Simulation summary

Task: estimate the r2SCAN+rVV10 with HSE06 band edges result for the Hf₃Si₂(100) (P4/mbm)/LaVO₄(001) (P2₁/c) interface (remark: this method failed a lab check: a barrier's change between two metals on one substrate).
Answer: electron injection barrier 0.61 eV and hole injection barrier 4.51 eV

Q: What does r2SCAN with hybrid band edges give for the a-Ti₀.₇Ta₀.₃O₁.₅₆N₀.₃₉/4H-SiC insulator-semiconductor interface (remark: a learned potential made the glass; this method failed a lab check: barrier for electrons)?
A: The conduction-edge offset (Ti₀.₇Ta₀.₃O₁.₅₆N₀.₃₉ relative to 4H-SiC) is -0.499 eV.

Q: What does r2SCAN+rVV10 with HSE06 band edges give for C2/m Ni3Sn4(100) on F-43m ZnS(100) (remark: this method failed a lab check: a barrier's change between two metals on one substrate)?
A: The electron injection barrier is 1.54 eV and the hole injection barrier is 1.86 eV.

Task: estimate the r2SCAN with HSE06 band edges result for NbPt₂ deposited on GaP(001) (remark: this method failed its lab check).
Answer: electron injection barrier 1.16 eV and hole injection barrier 1.07 eV

Q: What does r2SCAN with HSE06 band edges give for Zr₃Si₂ deposited on Si(001), with Be segregation (remark: this method failed its lab check)?
A: The electron injection barrier is 0.35 eV and the hole injection barrier is 0.76 eV.

Task: estimate the r2SCAN+rVV10 with HSE06 band edges result for the Pt(110) (Fm3̄m)/La₂O₂Te(103) (I4/mmm) interface (remark: this method failed a lab check: a barrier's change between two metals on one substrate).
Answer: electron injection barrier 1.82 eV and hole injection barrier 0.80 eV

Q: What does r2SCAN+rVV10 with HSE06 band edges give for the CoGa(110) (Pm3̄m)/GaP(110) (F4̄3m) interface (remark: this method failed a lab check: a barrier's change between two metals on one substrate)?
A: The electron injection barrier is 1.01 eV and the hole injection barrier is 1.20 eV.

Task: estimate the r2SCAN+rVV10 with HSE06 band edges result for Ti(0001) on ZrO2(100) (polar orthorhombic hafnia structure).
Answer: electron injection barrier 1.11 eV

Task: estimate the r2SCAN+rVV10 with HSE06 band edges result for the LaCuO₃(112̄0) (R3̄c)/LaAlO₃(101̄4) (R3̄c) interface (remark: this method failed a lab check: a barrier's change between two metals on one substrate).
Answer: electron injection barrier 3.50 eV and hole injection barrier 1.74 eV

Q: What does r2SCAN+rVV10 with HSE06 band edges give for the Cr₂AlC(0001) (P6₃/mmc)/HfO₂(111) (Fm3̄m) interface (remark: this method failed a lab check: a barrier's change between two metals on one substrate)?
A: The electron injection barrier is 1.64 eV and the hole injection barrier is 3.79 eV.

Task: estimate the r2SCAN with hybrid band edges result for the a-Ca₀.₈Ta₀.₂O₁.₃/GaN insulator-semiconductor interface (remark: a learned potential made the glass; this method failed a lab check: barrier for electrons).
Answer: conduction-edge offset (Ca₀.₈Ta₀.₂O₁.₃ relative to GaN) 1.657 eV

Task: estimate the r2SCAN with hybrid band edges result for the a-Si₀.₆P₀.₄O₂.₂/GaN insulator-semiconductor interface (remark: a learned potential made the glass; this method failed a lab check: barrier for electrons).
Answer: conduction-edge offset (Si₀.₆P₀.₄O₂.₂ relative to GaN) 4.145 eV